DFT results

- FeNi₂RuY₄ in I4/mmm: DFT (r2SCAN) average volume per atom 19.1 Å3/atom
- NbNiGe in I4/mmm: MACE-MPA-0 (machine-learned potential) average volume per atom 14.4 Å3/atom
- Y2Pd4SnSi3 in Amm2: MS-B86bl average volume per atom 18.2 Å3/atom
- As₃Sc₄Te in Cmmm: r2SCAN+SOC average volume per atom 21.7 Å3/atom